DFT results

We ran DFT-r2SCAN on a neutral Ru vacancy (next to 3 Hf and 5 Sc) in Sc2HfRu3 in P-3m1 (36-atom cell, from the pure elements) and found that its formation enthalpy is 2.08 eV.
When a neutral Fe monovacancy (site 3 of 3) in IrFe3Sr4Si4 in No. 115 (24-site supercell, all Δμ = 0 relative to the elemental phases) is calculated with PET-OMat-S (machine-learned potential), the formation enthalpy is 1.09 eV.